DFT results

At the rev-vdW-DF2 level, HfS5TeZr2 (P1) shows a cell volume per atom of 24.1 A^3/atom. According to PET-OMAD-S (machine-learned potential), Ir4PtAl5 (P4/mmm) (remark: doubtful: it relaxed to a cell whose proportions differ from the given one's by over 8%) has a c44 of 121.4 GPa, a ν (Hill average) of 0.326, a speed of sound (longitudinal, polycrystalline) of 4.983 km/s, a shear sound speed (polycrystalline) of 2.531 km/s and a Debye temperature ΘD from the average sound velocity of 354.4 K. At the DFT-PBEsol level, substitutional F on the Cl site (site 1 of 2) in Cl6IRb (C2/m) (1 in every 24 substituted) (remark: doubtful: the cells may differ in a second way, such as a distortion that only some of them made, so their differences needn't come from the stated change) shows a theoretical largest gap near EF of 1.871 eV and a theoretical E_gap (HOMO-LUMO) of 1.871 eV. At the DFT-PBEsol level, the Ca-Rh-Zn compound CaRhZn (Pnma) shows a bulk modulus of 85 GPa.